Compound, Space group, Functional, Magnetic moment per atom [μ_B/atom]
InSbO4, P21/c, r²SCAN, 0.00